formula	symmetry	system	method	remark	result	experiment
Mg2ScZrAu2In2	P-4m2	-	HSE	-	mean density of states in a window of roughly ±0.2 eV centred on EF 0.286 states/eV per atom	-
ZrTiAu intermetallic	I4mm	-	DFT-LDA	without LO-TO splitting	maximum zone-center phonon frequency (no LO-TO splitting) 265 cm-1	-
HfGeS2	R-3m	on the lattice of HfSnS2	r²SCAN	-	in-plane ρλ product 12.21 10⁻¹⁶ Ω m²; ρ0λ along c 25.50 10⁻¹⁶ Ω m²	-
ordered Cd0.5Hg0.5Te	P-4m2	at 8 GPa	AM05	-	frequency of the lowest Γ-point optical mode (negative values denote imaginary frequencies) -26.81 cm-1	-
YAuNiGe2	I-4m2	-	GGA-PBEsol	-	ΔEf -0.60 eV/atom	-
Ti3ZnAl2	P4/mmm	-	HSE12s	-	mean density of states in a window of roughly ±0.4 eV centred on EF 0.640 states/eV per atom	-
In4BAs3Sb2	Cm	-	GGA-PBEsol	without LO-TO splitting	maximum zone-center phonon frequency (no LO-TO splitting) 567 cm-1	-
B20 nickel monosilicide	-	-	PET-OMAD-S (machine-learned potential)	-	polycrystalline shear modulus in the Voigt-Reuss-Hill approximation 40.57 GPa; E_Hill 113.3 GPa; elastic stiffness coefficient c11 223.5 GPa; elastic stiffness coefficient c12 161.5 GPa; elastic stiffness coefficient c44 48.56 GPa; Voigt-Reuss-Hill Poisson ratio ν_VRH 0.396	NiSi (Pnma): Young's modulus = 132 GPa (average in polycrystalline thin film)